Calculated properties

perovskite SrHfO3 ((001) film at +3% biaxial strain, space group Pnma, pseudocubic axes a ≤ b) was studied in PBEsol on r2SCAN+rVV10 geometries (remark: not checked against measurements), where its mean Born effective charge Z*aa of O equals -2.73 e, its mean Born effective charge Z*bb of O equals -2.73 e and its average c-axis Born charge of oxygen equals -2.76 e.
Within PBEsol on r2SCAN+rVV10 geometries, a rutile TiO2 supercell (8 formula units) with 1 C substituting for Ti (stress-free, space group Cm, the ideal rutile cell's axes a ≤ b) (remark: not checked against measurements) is found to have a mean Born effective charge Z*aa of O of -2.56 e, a mean Born effective charge Z*bb of O of -2.54 e and an average c-axis Born charge of oxygen of -3.34 e.